Calculated properties

Compound; Symmetry; Functional; Atomic volume [Å³ per atom]
trigonal C2Sc3Te2Y; P3m1; GGA-PBEsol; 18.6